Calculated properties

When Rh3CuAl2 [P4/mmm] is calculated with MACE-MPA-0 (machine-learned potential), the lowest zone-centre optic mode frequency (negative when imaginary) is 109.6 cm^-1.
We ran HSE06 on TiNbMoSi [P4mm] and found that its lowest zone-centre optic mode frequency (negative when imaginary) is 163.9 cm^-1.
We ran PET-MAD-S 1.6 (machine-learned potential) on ZnTiGa2 [P4/mmm] and found that its lowest zone-centre optic mode frequency (negative when imaginary) is 136.1 cm^-1.
When Ba3Zn2P4 [C2/m] is calculated with r2SCAN, the lowest zone-centre optic mode frequency (negative when imaginary) is 51.21 cm^-1.
We ran r2SCAN on MgCd4Se5 [R3m] (+2.4% biaxial strain in the (0001) plane, other dimensions held) and found that its lowest zone-centre optic mode frequency (negative when imaginary) is 26.48 cm^-1.
We ran PBEsol on HfRuVSi2 [I-4m2] and found that its lowest zone-centre optic mode frequency (negative when imaginary) is 85.13 cm^-1.
When Cu4SnSiS6 [Cm] ((001) biaxial strain, ε = -1.2%) is calculated with PBEsol, the lowest zone-centre optic mode frequency (negative when imaginary) is 61.16 cm^-1.
We ran r²SCAN+D4 on NaBiS2 [R-3m] (using the CuBiS2 cell parameters) and found that its lowest zone-centre optic mode frequency (negative when imaginary) is -161.4 cm^-1, its average high-frequency dielectric constant is 6.828, its orientationally averaged refractive index in the long-wavelength limit is 2.613 and its birefringence (ne − no) is -1.005.
We ran PET-MAD-S 1.6 (machine-learned potential) on HfAgCuIn [F-43m] and found that its lowest zone-centre optic mode frequency (negative when imaginary) is 118.3 cm^-1.
We ran MACE-MPA-0 (machine-learned potential) on ScPtPdIn [F-43m] ((111) biaxial strain, ε = -2.4%) and found that its lowest zone-centre optic mode frequency (negative when imaginary) is 70.98 cm^-1.
We ran PBEsol on TiAl2 [P6/mmm] and found that its lowest zone-centre optic mode frequency (negative when imaginary) is 96.67 cm^-1.
We ran PBEsol on delafossite AgInO2 (+2.4% strain along [1-100], no Poisson relaxation) and found that its lowest zone-centre optic mode frequency (negative when imaginary) is 84.71 cm^-1.
When Ba2Au2Zn [Immm] is calculated with PBEsol, the lowest zone-centre optic mode frequency (negative when imaginary) is 48.88 cm^-1, the λep is 0.391 and the average distance an electron travels between collisions at 300 K is 6.109 nm.
We ran BLYP on VSe [P6_3/mmc] ([0001] axis strained uniaxially by +2%) (remark: not the ground state) and found that its lowest zone-centre optic mode frequency (negative when imaginary) is 120.2 cm^-1.
We ran r2SCAN on BaSrMo2O8 [Pm] and found that its lowest zone-centre optic mode frequency (negative when imaginary) is 45.68 cm^-1.
We ran N12 on CsRb2I3 [P-3m1] and found that its lowest zone-centre optic mode frequency (negative when imaginary) is 33.48 cm^-1, its average high-frequency dielectric constant is 2.688, its orientationally averaged refractive index in the long-wavelength limit is 1.639 and its birefringence (ne − no) is 0.003.
We ran MACE-MPA-0 (machine-learned potential) on NbTiGe [I4/mmm] and found that its lowest zone-centre optic mode frequency (negative when imaginary) is 93.84 cm^-1.
We ran r2SCAN on ordered PbSe0.5Te0.5 [Pmm2] ([010] axis strained uniaxially by +1.6%) and found that its lowest zone-centre optic mode frequency (negative when imaginary) is -55.31 cm^-1.
We ran r2SCAN on CdZrSeO6 [P312] and found that its lowest zone-centre optic mode frequency (negative when imaginary) is 20.29 cm^-1.
When ScBiS2 [C2/c] is calculated with PBEsol, the lowest zone-centre optic mode frequency (negative when imaginary) is 35.36 cm^-1.
We ran r²SCAN+D3(BJ) on LaSc2F3At6 [Cm] (using the LaY2F3At6 cell parameters) and found that its lowest zone-centre optic mode frequency (negative when imaginary) is -108.6 cm^-1.
We ran PET-MAD-S 1.6 (machine-learned potential) on Ge4SnSSe4 [R3m] and found that its lowest zone-centre optic mode frequency (negative when imaginary) is 35.86 cm^-1.
When Mg2Y6Ga3Si [I4mm] (-1.6% biaxial strain in the (001) plane) is calculated with r2SCAN, the lowest zone-centre optic mode frequency (negative when imaginary) is 77.95 cm^-1.
When Cd8S6TeSe [Pm] (using the Hg8S6TeSe cell parameters) is calculated with r2SCAN, the lowest zone-centre optic mode frequency (negative when imaginary) is 37.78 cm^-1.